Calculated properties

Q: What does DD-RSH-CAM give for an Y-for-Bi substitution (Y_{Bi}) in paraguanajuatite (Bi2Se3)?
A: The d_min(Y–Se), q = 0 is 2.84 Å and the Y displacement from the ideal lattice site, charge state 0 is 0.15 Å.

Q: What does binary-encounter-Bethe (BEB) theory on G0W0 levels//ωB97X-D3(BJ) give for gaseous YMe2 (name: dimethylyttrium) (remark: not checked against measurements)?
A: The maximum of the total ionization cross section σ_ion(E) for electron collisions is 13.4 Å² and the E(σ_max) for electron-impact ionization is 60 eV.

Q: What does HSE06 give for a Ga-for-Mg substitution paired with a Sc-for-Mg substitution (Ga_{Mg}–Sc_{Mg}) in magnesium oxide (MgO) (charge +1, spin 1/2, about C2v symmetry, nucleus: O with 4 Mg at 2.02 to 2.14 Å and 1 Sc at 2.10 Å, 2.36 Å from the atom with the most spin, mean of 2 alike) (remark: this charge is never the stable one)?
A: The local p-channel spin population (PAW-sphere projection) is 0.063 electrons.

Q: What does r²SCAN+rVV10 give for the band of the C-H stretch of CH bonded to two C and Hf (8 modes per cell) at the reacting site after the step O-H* + Hf(MeCp)2Me(OMe) → O-Hf(MeCp)2Me* + MeOH on α-cristobalite SiO2(101) surface with 4.9 single silanol groups per nm² (slab model with a cell area of 1.6 nm²) (remark: not checked against measurements; the product may have lower forms)?
A: The out-of-plane IR intensity per cell is 6.8 km/mol.